| Compound | System | Theory | Remark | Hf 4f7/2 core-level shift referenced to Hf bound to 4 N in gaseous TDMAH [eV] | ΔBE_initial(Hf 4f7/2) vs. Hf bonded to 4 N in gaseous Hf(NMe2)4 [eV] | Final-state term of the Hf 4f7/2 CLS (total minus initial-state part) relative to Hf bonded to 4 N in gaseous TDMAH [eV] |
|---|---|---|---|---|---|---|
| (-111) face of monoclinic-phase HfO2 hydroxylated to 2.3 terminal and 2.3 bridging OH nm⁻² with 2.3 coadsorbed H2O nm⁻² | Hf atom (bonded to 4 N, and to O of the surface) of intact adsorbed Hf(NMe2)4, areal coverage of 0.76 per square nanometer | r2SCAN ΔSCF on r2SCAN+rVV10 geometries | not checked against measurements; at best metastable, as a reacted form is lower; a bond of the surface opens; less sure for a transition metal in a compound | 0.01 | 0.95 | -0.94 |